Simulation summary

crystal	space group	method	heat of formation [eV per atom]
HfSn2SiO8	Cmm2	DFT (r2SCAN)	-2.6